First-principles data

Q: What does r2SCAN+rVV10 give for the reaction Ru(tmm)(CO)3 → Ru(tmm)(CO)2* + CO (Ru(tmm)(CO)3 = tricarbonyl(trimethylenemethane)ruthenium) at a full inhibitor layer of 1,3-dimethylimidazol-2-ylidene (bound by IMe + H* → C5H9N2*; 0.7 per nm²) on methylated amorphous SiO2 (a model of SiOCH), with 2.8 Si-CH3 and 1.4 OH per nm² (1.45 nm² cell) (remark: an unconfirmed saddle; one patch of a glass that a learned potential made; the slab may have a lower form)?
A: The reacting Ru-O distance at the transition state is 2.75 Å and the reacting Ru-C distance at the transition state is 2.67 Å.